DFT results

monoclinic PdSeS [No. 14], Br_S defect, 1 in 8 by DFT-LDA (remark: doubtful: it includes the strain energy of another functional's geometry) → substitutional energy 0.1 eV
YLuSi2O7 [C2] by GGA-PBEsol → volume 13 A^3/atom
BiInAsSb [R3m], neutral As-on-In antisite, 28-atom cell, from the pure elements by MACE-MPA-0 (machine-learned potential) → E_f -0.2 eV
tetragonal barium nickel sulfide (BaNiS₂) [No. 129] by PET-OMat-S (machine-learned potential) → E_form -1.2 eV per atom
tetragonal tantalum tungsten titanium carbide (Ta₂W₂TiC₅) [No. 139], (110) facet, 6.6 Å film by GGA-PBEsol → avg. NN distance rNN 2.103 Å, vertical distance between the film's topmost and bottommost nuclei 4.609 Å, smallest interatomic separation 2.012 Å
rhombohedral palladium aluminum germanide (Pd₄Al₃Ge) [No. 146], Si_Ge defect, 1 in 4 by GGA-PBE → unit-cell edge length a 6.978 Å, lattice constant c 8.465 Å, average distance from the impurity site to the 13 nearest atoms 2.802 Å, lattice volume change on a per-atom basis -0.676 %
orthorhombic TaNb₂CN₂ [No. 71] by GGA-PBEsol → volume 11 A^3/atom
cubic intermetallic ZrPdSn(110) [No. 216], 8.9 Å film by vdW-DF-cx (remark: doubtful: it includes the strain energy of another functional's geometry) → surface formation energy 2.0 J m-2